SnSSe/PtSe₂ heterobilayer (SnSSe on top, ordered S-Sn-Se from the bottom) under interlayer sliding from AbC AbC to AbC BcA stacking, site order bottom to top, uppercase = anion, coherently strained layers by optB86b-vdW (remark: not checked against measurements; sensitive to the choice of valence shells) -> interlayer binding energy (in AbC AbC stacking) 22.93 meV/Å², sliding barrier (out of AbC AbC stacking) 33.16 meV per unit cell, sliding barrier per area (out of AbC AbC stacking) 2.753 meV/Å², sliding barrier (out of AbC BcA stacking) 20.82 meV per unit cell, peak interlayer shear stress (out of AbC AbC stacking) 645 MPa
single sheet of InTe in the GaSe structure type on a polar single sheet of Ga₂Se₃ in the α-In₂Se₃ structure type, √3×√3 on 2×2 cells, rotated by 30°, the polar layer strained to fit, the polar layer's dipole towards GaSe-type InTe, which lies on its fourfold side by r²SCAN+rVV10 (remark: not checked against measurements) -> interlayer binding energy 11.79 meV/Å², interlayer spacing between the facing atomic planes 3.690 Å, electrostatic potential step (vacuum above minus below) 1.282 V, electron transfer from the polar layer to GaSe-type InTe 0.85 ×10¹² cm⁻²
5-layer stack of InSe in AbbA BccB AbbA CaaC AbbA stacking, sites labeled bottom to top, uppercase for anions and lowercase for cations by DFT-LDA (remark: not checked against measurements; the LDA lacks long-range dispersion) -> interlayer binding energy (per interface) 10.19 meV/Å²
SnSSe/SnS₂ heterobilayer (SnSSe on top, ordered S-Sn-Se from the bottom) under interlayer sliding from AbC AbC to AbC BcA stacking, site order bottom to top, uppercase = anion, coherently strained layers by rev-vdW-DF2 (remark: not checked against measurements; sensitive to the choice of valence shells) -> interlayer binding energy (in AbC AbC stacking) 17.50 meV/Å², sliding barrier (out of AbC AbC stacking) 30.50 meV per unit cell, sliding barrier per area (out of AbC AbC stacking) 2.552 meV/Å², sliding barrier (out of AbC BcA stacking) 9.28 meV per unit cell, peak interlayer shear stress (out of AbC AbC stacking) 514 MPa
bilayer of GaSe-type GaInTe2 (Te-Ga-In-Te from the bottom) sliding from AbbA BaaB to AbbA CbbC stacking, sites labeled bottom to top, uppercase for anions and lowercase for cations by optB86b-vdW (remark: not checked against measurements; sensitive to the choice of valence shells) -> interlayer binding energy (in AbbA CbbC stacking) 18.63 meV/Å², sliding barrier (out of AbbA CbbC stacking) 26.07 meV per unit cell, sliding barrier per area (out of AbbA CbbC stacking) 1.713 meV/Å², sliding barrier (out of AbbA BaaB stacking) 19.52 meV per unit cell, peak interlayer shear stress (out of AbbA CbbC stacking) 361 MPa
sliding vdW homobilayer of GaSe (0° twist, initial stacking AbbA BccB, final stacking AbbA CaaC), anion sites in capitals, lowest plane first, at a biaxial strain of +2% by optB86b-vdW (remark: not checked against measurements; sensitive to the choice of valence shells) -> interlayer binding energy 18.54 meV/Å², sliding barrier 16.64 meV per unit cell, sliding barrier per area 1.297 meV/Å², peak interlayer shear stress 293 MPa
5L MoS₂ (AbA BaB AcA CbC BcB), sites labeled bottom to top, uppercase for anions and lowercase for cations by optB86b-vdW (remark: not checked against measurements; this method probably binds layers somewhat too strongly) -> interlayer binding energy (per interface) 25.29 meV/Å²
bilayer of boron phosphide on MoSSe (S-Mo-Se from the bottom) sliding from AbA Ba to AbA Cb stacking, site order bottom to top, uppercase = anion, coherently strained layers by optB86b-vdW (remark: not checked against measurements; sensitive to the choice of valence shells) -> interlayer binding energy (in AbA Cb stacking) 24.91 meV/Å², sliding barrier (out of AbA Cb stacking) 24.65 meV per unit cell, sliding barrier per area (out of AbA Cb stacking) 2.749 meV/Å², sliding barrier (out of AbA Ba stacking) 0.60 meV per unit cell, peak interlayer shear stress (out of AbA Cb stacking) 519 MPa
parallel bilayer of CdI2-type ZnBr2 on PtSe2 sliding from AbC AbC to AbC BcA stacking, site order bottom to top, uppercase = anion, coherently strained layers by rev-vdW-DF2 (remark: not checked against measurements; sensitive to the choice of valence shells) -> interlayer binding energy (in AbC BcA stacking) 15.65 meV/Å², sliding barrier (out of AbC BcA stacking) 14.85 meV per unit cell, sliding barrier per area (out of AbC BcA stacking) 1.236 meV/Å², sliding barrier (out of AbC AbC stacking) 13.87 meV per unit cell, peak interlayer shear stress (out of AbC BcA stacking) 280 MPa